Calculated properties

| formula | space group | case | experiment | theory | remark | result |
|---|---|---|---|---|---|---|
| GdN | Fm-3m | - | a = 4.999 Å, density = 9.1 g/cm³ (cubic, 298 K) | GGA-PBEsol | - | a-axis lattice constant 4.924 angstrom; crystal density 9.528 g/cm³; mean nearest-neighbor separation 2.462 angstrom; min. internuclear distance 2.462 angstrom |
| GaB5N5P | P3m1 | - | - | GGA-PBE | - | a-axis lattice constant 2.780 angstrom; c lattice constant 13.97 angstrom |
| PbGe | F-43m | - | - | GGA-PBE | - | a-axis lattice constant 6.429 angstrom |
| ordered Mg0.75Zn0.25O | R-3m | - | - | GGA-PBEsol | - | a-axis lattice constant 2.993 angstrom; c lattice constant 29.24 angstrom; crystal density 4.442 g/cm³; mean nearest-neighbor separation 2.107 angstrom; min. internuclear distance 2.097 angstrom |
| GeSi2N4 | Pm | - | - | r2SCAN meta-GGA | - | a-axis lattice constant 7.741 angstrom; lattice parameter b 2.963 angstrom; c lattice constant 7.754 angstrom |
| MgB2TiO6 | R-3 | Sb-on-Ti substitution, site fraction 1/4 | - | GGA-PBEsol | - | a-axis lattice constant 4.670 angstrom; c lattice constant 14.65 angstrom; average distance from the impurity site to the 6 nearest atoms 1.997 angstrom; relative change in volume per atom 1.503 % |
| ZnO | P6_3mc | Cu-on-Zn substitution (site 1 of 2), dopant: Cu, 25% | - | r2SCAN meta-GGA | - | a-axis lattice constant 3.212 angstrom; c lattice constant 10.54 angstrom; average distance from the impurity site to the 4 nearest atoms 1.973 angstrom; relative change in volume per atom -0.994 % |
| GaAl5P6 | P1 | - | - | GGA-PBEsol | - | a-axis lattice constant 3.868 angstrom; lattice parameter b 6.691 angstrom; c lattice constant 10.22 angstrom |
| W2Mo2S7Se | P3m1 | P-on-S substitution (site 4 of 7), dopant: P, 14.3% | - | r2SCAN+D3(BJ) | - | a-axis lattice constant 3.194 angstrom; c lattice constant 24.60 angstrom; average distance from the impurity site to the 3 nearest atoms 2.409 angstrom; relative change in volume per atom -0.603 % |
| Cs2AgInBr6 | I4/mmm | Cl-on-Br substitution, site fraction 1/18 | - | GGA-PBE | - | a-axis lattice constant 7.915 angstrom; c lattice constant 11.17 angstrom; average distance from the impurity site to the 2 nearest atoms 2.740 angstrom; relative change in volume per atom -0.663 % |
| Ga3YN4 | P3m1 | - | - | GGA-PBEsol | - | a-axis lattice constant 3.307 angstrom; c lattice constant 10.86 angstrom |
| α-Cd3TeO6 | - | N-on-O substitution (site 2 of 3), dopant: N, 4.17% | - | GGA-PBEsol | - | a-axis lattice constant 5.524 angstrom; lattice parameter b 5.669 angstrom; c lattice constant 9.780 angstrom; ⟨dNN⟩ at the dopant site 2.010 angstrom; relative change in volume per atom 0.333 % |
| ordered W0.5Mo0.5S2 | Pmma | - | - | rev-vdW-DF2 | - | a-axis lattice constant 12.36 angstrom; lattice parameter b 3.169 angstrom; c lattice constant 5.490 angstrom; crystal density 6.302 g/cm³; mean nearest-neighbor separation 2.411 angstrom; average layer-to-layer distance 6.179 angstrom |
| Zn6S4SeTe | P3m1 | Sb-on-Te substitution, site fraction 1/4 | - | GGA-PBEsol | - | a-axis lattice constant 3.886 angstrom; c lattice constant 19.31 angstrom; average distance from the impurity site to the 4 nearest atoms 2.532 angstrom; relative change in volume per atom -0.495 % |
| Ga2Al2GeO8 | C2/m | Cd-on-Ga substitution, site fraction 1/4 | - | GGA-PBE | - | a-axis lattice constant 12.65 angstrom; lattice parameter b 3.027 angstrom; c lattice constant 9.532 angstrom; average distance from the impurity site to the 6 nearest atoms 2.221 angstrom; relative change in volume per atom 4.751 % |
| β-Ti3Au | - | Ag-on-Au substitution, site fraction 1/8 | - | r2SCAN meta-GGA | - | a-axis lattice constant 5.093 angstrom; average distance from the impurity site to the 12 nearest atoms 2.861 angstrom; relative change in volume per atom 0.234 % |
| HfZr2TiSi4 | Pm | - | - | GGA-PBE | - | a-axis lattice constant 5.238 angstrom; lattice parameter b 3.761 angstrom; c lattice constant 6.884 angstrom; β angle of the conventional unit cell 90.63 ° |
| PtAs2 | Pa-3 | Co substituting for Pt, 1 in 8 | - | r2SCAN meta-GGA | - | a-axis lattice constant 5.973 angstrom; average distance from the impurity site to the 6 nearest atoms 2.390 angstrom; relative change in volume per atom -1.740 % |
| In3AlGa2P3As3 | P31m | - | - | GGA-PBE | - | a-axis lattice constant 7.126 angstrom; c lattice constant 6.823 angstrom; crystal density 4.586 g/cm³; mean nearest-neighbor separation 2.503 angstrom; min. internuclear distance 2.469 angstrom |
| YCu2Er | Fm-3m | Zn-on-Cu substitution, site fraction 1/16 | - | GGA-PBEsol | doubtful | a-axis lattice constant 6.836 angstrom; average distance from the impurity site to the 8 nearest atoms 2.993 angstrom; relative change in volume per atom 0.495 % |
| Pb3Si3N8 | C2 | - | - | r2SCAN meta-GGA | - | a-axis lattice constant 9.837 angstrom; lattice parameter b 7.210 angstrom; c lattice constant 6.828 angstrom; β angle of the conventional unit cell 131.3 ° |
| Sb | - | (11-20) film, about 11 Å thick | - | GGA-PBE | - | a-axis lattice constant 4.585 angstrom; lattice parameter b 6.341 angstrom; mean nearest-neighbor separation 2.851 angstrom; out-of-plane distance between the outermost atoms 8.438 angstrom |
| Y2Sc3Al2N7 | R3m | - | - | GGA-PBEsol | - | a-axis lattice constant 3.171 angstrom; c lattice constant 54.25 angstrom |
| VRuN | I-4m2 | - | - | GGA-PBE | - | a-axis lattice constant 4.044 angstrom; c lattice constant 8.087 angstrom; crystal density 8.336 g/cm³; mean nearest-neighbor separation 1.996 angstrom; min. internuclear distance 1.967 angstrom |